Formula & Case & Theory & Remark & E_B(W 4f7/2) (E_F = 0, calibrated to one experimental line) [eV] & W 4f7/2 binding energy shift relative to the substrate peak [eV] & Initial-state contribution to the W 4f7/2 core-level shift relative to the substrate peak [eV] & Core-hole screening contribution to the W 4f7/2 BE shift relative to the substrate signal [eV] \\
\hline
adsorbate-free W(110) & surface W atom (bonded to H and 10 W; level with the adsorbate-free surface's top heavy atom; one of 4 alike) beside the adsorbed product of the step SiH3* → SiH2* + H* (earlier: SiH4 dissociates at its bond to H), at a coverage of 0.88/nm² & r2SCAN ΔSCF on r2SCAN+rVV10 geometries & its lab check passed, but had no case like this; the product may have lower forms & 31.17 & -0.22 & -0.09 & -0.13 \\